* isolated Cu adatom on two pseudomorphic Co layers grown on Cu(100): r2SCAN+rVV10 (remark: not checked against measurements; the added element's arrangement is assumed) E_a for hopping along the fast-diffusion direction 0.514 eV, energy barrier for the exchange mechanism with a surface atom 1.320 eV